1. amorphous SiO₂ with a surface concentration of 1.4 free –OH sites/nm², etch step (*O)Si(OH)3 + H2O(g) → *OH + Si(OH)4(g) (H2O breaking the last Si-O back bond; once the site has reacted with 2 H2O), scission of the 1.63 Å bond at the Si with starting Si-O bonds of 1.61, 1.63, 1.63 and 1.63 Å, in-plane cell area 1.45 nm²: transition-state theory on HSE06-D3(BJ)//r²SCAN+rVV10 with a CCSD(T) cluster correction (remark: r2SCAN+rVV10 missed its lab check on barriers; one patch of a glass that a learned potential made; one site of one small amorphous model; the reference surface relaxed to a lower form; the surface is metastable, as it has a lower form) base-10 logarithm of the reaction rate in s⁻¹ per unoccupied site, starting from the gaseous reactant at 1 Torr and 25 °C -16.7, base-10 logarithm of the reaction rate in s⁻¹ per unoccupied site, starting from the gaseous reactant at 1 Torr and 250 °C -8.9, base-10 logarithm of the reaction rate in s⁻¹ per unoccupied site, starting from the gaseous reactant at 1 Torr and 600 °C -4.7, log10 of the elementary-step rate constant in s⁻¹ from the adsorbed state at T = 25 °C -16.1, log10 of the elementary-step rate constant in s⁻¹ from the adsorbed state at T = 250 °C -4.2, log10 of the elementary-step rate constant in s⁻¹ from the adsorbed state at T = 600 °C 2.1